Calculated properties

compound, method, remark, result
a-Ta2O5-Y2O3-SiO2 (molar ratio 46.8:33.3:19.8), r2SCAN with HSE06's shift, a learned potential made the glass, calculated Tauc gap 5.02 eV; refractive index at 633 nm 2.003
a-Si0.53B0.47O1.18N0.39, r2SCAN with HSE06's shift, a learned potential made the glass, calculated Tauc gap 5.31 eV; refractive index at 633 nm 1.592
a-Al0.38Hf0.36La0.26O1.22N0.31, r²SCAN, a learned potential made the glass, static dielectric constant 18.0
a-B0.4N0.29H0.31 (2.009 g/cc), r2SCAN with HSE06's shift, a learned potential made the glass; this method failed a lab check: refractive index, refractive index at 633 nm 2.093
amorphous Si57Al24Zr19 oxynitride with 49% N, r2SCAN+rVV10, a learned potential made the glass, density 3.485 g/cm³; Young's modulus 157 GPa; mean coordination of the cations 4.40; mean bond length 1.848 Å; formation energy -2.14 eV/atom
a-SnO2-ZnO-Al2O3-Ga2O3 (molar ratio 45.5:34.7:15:4.8), r²SCAN, a learned potential made the glass, static dielectric constant 13.2
a-S76Sn11In7Te6, r2SCAN with HSE06's shift, "a learned potential made the glass; this method failed a lab check: Tauc gap, between like materials", calculated Tauc gap 1.18 eV
amorphous Sn46Si21W18Zn15 oxide, r²SCAN, a learned potential made the glass, static dielectric constant 10.5